Computed values

| Compound | Space group | Case | Theory | Result |
|---|---|---|---|---|
| monoclinic Ge3SSeTe (010) surface | Cm | slab thickness = 4.0 Å | PBEsol | mean distance to the nearest neighbour 2.532 Å; distance between the film's outermost nuclei 2.294 Å; shortest distance between two atoms 2.412 Å |
| AuCu3In | Imma | - | PBEsol | density of states within about 0.2 eV of the Fermi level 0.288 states/eV per atom; shear modulus (Hill average) 42.09 GPa; Young's modulus (Hill average) 114.7 GPa; Poisson's ratio (Hill average) 0.363; longitudinal speed of sound in a polycrystal 4.107 km/s; transverse speed of sound in a polycrystal 1.905 km/s |